With r2SCAN meta-GGA, we obtain for an O atom (bonded to 3 In and 1 Zn at 1.87 to 2.60 Å) in amorphous InGaZnO4 (defect-free, quenched sample 2) (remark: such values missed their lab check; a learned potential made the glass; the sign means little, as η is near 1) a ¹⁷O quadrupole coupling constant (C_Q) of 1.29 MHz and an EFG tensor asymmetry of 0.97. With harmonic transition-state theory on RPBE//rev-vdW-DF2, we obtain for splitting of CCCH2CHO* into co-products CH2CHO* and C2* on the (110) face of tungsten a 200 °C forward rate constant, log10(k/s⁻¹) of 7.3, a 300 °C forward rate constant, log10(k/s⁻¹) of 8.3, a 400 °C forward rate constant, log10(k/s⁻¹) of 9.0 and a common logarithm of the rate constant of the back reaction in s⁻¹ per site, at 300 °C and unit coverages of 3.9. Calculations on a N self-interstitial (N_i) in beta-silicon nitride (total magnetic moment 1 μB for q = -2 and 0 μB for q = -3, metastable configuration at q = -2) with HSE06 hybrid DFT (remark: one charge is never the lowest (negative U); an unsure charge correction; from an extrapolated curve; such barriers missed their lab check, and real ones can be far lower) yield a Marcus barrier for conduction-band electron capture by the -2 charge state of 2.12 eV, a classical hole-capture energy barrier from the crossing of the configuration-coordinate curves, initial charge -3 of 0.43 eV and a Marcus activation energy for hole capture by the defect in charge state -3 of 0.33 eV. With HSE06 hybrid DFT, we obtain for O-site F (FO) in ferroelectric orthorhombic hafnia (most stable geometry for each charge state) (remark: not checked against measurements) a (+1/-1) charge transition level above the VBM at -1.5% hydrostatic volume change of 5.555 eV, a (+1/-1) charge transition level above the VBM at +1.5% hydrostatic volume change of 5.476 eV, a (+1/-1) charge transition level above the VBM at -2% biaxial strain in the (001) plane of 5.447 eV, a (+1/-1) charge transition level above the VBM at +2% biaxial strain in the (001) plane of 5.517 eV, a thermodynamic transition level ε(+1/-1) relative to the valence band maximum, uniaxial stress along [100] giving -1% strain of 5.491 eV and a thermodynamic transition level ε(+1/-1) relative to the valence band maximum, uniaxial stress along [100] giving +1% strain of 5.533 eV.